First-principles data

## Mn4Ni4BiSb3 (P-43m)
PET-OMat-S (machine-learned potential) results
shear modulus (Hill average): 47.65 GPa
Young's modulus (Hill average): 122.4 GPa
elastic constant C11: 151.5 GPa
elastic constant C12: 66.13 GPa
elastic constant C44: 51.30 GPa
Poisson's ratio (Hill average): 0.284

## Pd3FeAg2 (P4/mmm, #123)
PET-OMat-S (machine-learned potential) results
volume: 15.6 Å³ per atom

## RhNiP (P4/nmm, #129)
HSE06 hybrid DFT results
calculated band gap: 0.00 eV

## ScZrPd4Ga2 (P-6m2)
HSE06 hybrid DFT results
remark: doubtful: it includes the strain energy of another functional's geometry
formation energy: -0.96 eV per atom

## CsK4H5 (C2/m, #12)
HSE06 hybrid DFT results
calculated band gap: 3.90 eV

## stibnite Sb2S3 (Pnma), +1.5% biaxial strain in the (001) plane
r2SCAN+D4 results
calculated smallest direct gap: 1.573 eV
observed: unstrained Sb2S3 (Pnma): smallest direct gap = 1.72 eV (single crystal, optical absorption)

## ZrGeSb (P4/nmm), +2% uniaxial strain along [001]
HSE06 hybrid DFT results
lowest optical phonon at the zone centre (negative if imaginary): 98.31 cm⁻¹

## Ti2V3C4 (C2/m, #12), at a pressure of 8 GPa
DFT (PBEsol) results
lowest optical phonon at the zone centre (negative if imaginary): 233.3 cm⁻¹

## SrCaNI (R-3m, #166)
r2SCAN meta-GGA results
electron effective mass: 0.53 electron masses

## In3AlPAs3 (R3m, #160), +3% [1-100] uniaxial strain
HSE06 hybrid DFT results
lowest optical phonon at the zone centre (negative if imaginary): 39.58 cm⁻¹

## BaSrAs2 (P-6m2, #187)
SevenNet-0 (machine-learned potential) results
shear modulus (Hill average): 17.99 GPa
Young's modulus (Hill average): 46.96 GPa
elastic constant C11: 72.97 GPa
elastic constant C12: 35.75 GPa
elastic constant C13: 25.74 GPa
elastic constant C33: 50.65 GPa

## TaWSe2Te2 (P3m1, #156), +1% (0001) biaxial strain
N12-SX results
density of states within about 0.2 eV of the Fermi level: 0.340 states/eV per atom